{"formula": "BaSe2 (barium diselenide)", "sg": "C2/c", "case": "(10-1) slab, Se-terminated, with Ba beneath, from the bulk band edges", "xc": "r²SCAN+rVV10", "E_vac − E_VBM [eV]": 5.02}
{"formula": "MgIn2SnAs4", "sg": "I-42m", "case": "(110) surface, ending in MgSnAs2 over In2As2, from the bulk band edges", "xc": "hybrid DFT (HSE06)", "E_vac − E_VBM [eV]": 5.35}
{"formula": "ordered Cd0.2Zn0.8Se(001) slab", "sg": "I-4m2", "case": "terminated by half a layer of Zn, with Se, Zn, Se, Zn, Se and Zn beneath, from the bulk band edges", "xc": "hybrid DFT (HSE06)", "E_vac − E_VBM [eV]": 5.97}
{"formula": "ScAlTeO6", "sg": "P-31c", "case": "(10-11) surface, ending in half a plane of ScO2 over Al, from the bulk band edges", "xc": "hybrid DFT (HSE06)", "E_vac − E_VBM [eV]": 7.91}
{"formula": "GdBi2O4Cl", "sg": "P4/mmm", "case": "(114) surface, ending in BiO2 over GdCl, from the bulk band edges", "xc": "DFT (r2SCAN)", "E_vac − E_VBM [eV]": 5.69}
{"formula": "Be(H2PO2)2 (beryllium hypophosphite)", "sg": "P41212", "case": "(104) slab, H-terminated, with H4O beneath, from the bulk band edges", "xc": "r²SCAN+rVV10", "E_vac − E_VBM [eV]": 7.19}
{"formula": "Al4Ba3O9(010) slab", "sg": "P-1", "case": "O-terminated, with 2 Al beneath, from the bulk band edges", "xc": "hybrid DFT (HSE06)", "E_vac − E_VBM [eV]": 6.50}
{"formula": "brownmillerite-type GaMnSr2O5(110) slab", "case": "terminated by half a layer of Mn, with SrO beneath, from the bulk band edges", "xc": "hybrid DFT (HSE06)", "E_vac − E_VBM [eV]": 4.98}